First-principles data

CaMgGe (P4/nmm) by HSE -> mean atomic volume 24 Å³/atom
(101)-oriented Zr4Ag surface (I4/m), 7.1 Å thick layer by BEEF-vdW (remark: doubtful: it includes the strain energy of another functional's geometry) -> specific surface energy 1.9 J/m^2
Pt2CuAl (Pmmm), neutral Pt monovacancy (V(Pt)), 32-atom simulation cell, with respect to the elemental phases by HSE (remark: doubtful: it includes the strain energy of another functional's geometry) -> formation enthalpy 2.2 eV
Ag2Hg7P8Br6 (C2/m), Pd substituting for Ag, 1 in 4 by HSE -> theoretical widest band gap in the vicinity of the Fermi level 0.884 eV, theoretical energy gap between occupied and unoccupied states 0.000 eV
Hf2TaSe6, neutral Se monovacancy (V(Se)) (next to 3 Hf) in a sheet, 27 atoms per supercell by HSE (remark: doubtful) -> mean density of states in a window of roughly ±0.4 eV centred on EF 0.246 states/eV per atom
URhSn (P-62m), neutral Sn monovacancy (V(Sn)), 27 atoms per supercell by PBEsol+D3(BJ)-ATM -> mean density of states in a window of roughly ±0.4 eV centred on EF 2.001 states/eV per atom, spin polarisation near the Fermi level 70.63 %, net spin magnetisation per cell 18.32 μB, maximum site-projected spin moment 1.832 μB
beta-CuCNS (P63mc), W atom occupying a Cu lattice site (W(Cu)), 1-in-8 replacement by r²SCAN -> net spin magnetisation per cell 0.999 μB, maximum site-projected spin moment 0.359 μB
RbH2SeI (Pmma) by GGA-PBEsol -> G_VRH 3.17 GPa, isotropic Young's modulus in the Voigt–Reuss–Hill (VRH) scheme 8.20 GPa, polycrystalline Poisson's ratio ν (Hill average) 0.292
EuCuGa2 (Cmcm) by HSE -> enthalpy of formation -0.4 eV atom⁻¹
Nb2RuTe4 (C2/m) by HSE -> theoretical Eg 0.0 eV
MgCdZnHgS4 (I-4) by GGA-PBEsol (remark: doubtful) -> mean clamped-ion dielectric constant 6.324, n_avg (long-wavelength limit, mean over directions) 2.515
CrAl (Pnma), neutral Al on the Cr site (Al(Cr)) (next to 10 Al and 4 Cr), 32-atom cell, Al-rich growth conditions by PET-OMat-S (machine-learned potential) -> formation enthalpy 0.4 eV
Ca6MgGa (C2/m), Zn atom occupying a Ga lattice site (Zn(Ga)), 1-in-4 replacement by mBEEF -> mean density of states in a window of roughly ±0.4 eV centred on EF 0.764 states/eV per atom
V3Al (Pm-3n) by r²SCAN -> mean density of states in a window of roughly ±0.4 eV centred on EF 1.209 states/eV per atom, spin polarisation near the Fermi level -14.07 %, maximum site-projected spin moment 0.454 μB
(001)-oriented YPt4Ge surface (Pmma), 13.7 Å thick layer by r²SCAN -> mean density of states in a window of roughly ±0.2 eV centred on EF 0.391 states/eV per atom
PtNi3GeSi3 (R3), Pd atom occupying a Pt lattice site (Pd(Pt)), 1-in-4 replacement by GGA-PBEsol -> substitutional energy 0.0 eV